{"compound": "LuTaO4", "space_group": "Cmc21", "method": "SevenNet-l3i5 (machine-learned potential)", "remark": "without LO-TO splitting", "highest zone-center phonon [cm⁻¹]": 921}